cubic NaTl2MoF6 in Fm-3m by r2SCAN+U => total magnetic moment per atom 0.30 μ_B/atom
Cu(OH)F in P21/c by r2SCAN+rVV10 => total magnetic moment per atom 0.00 μ_B/atom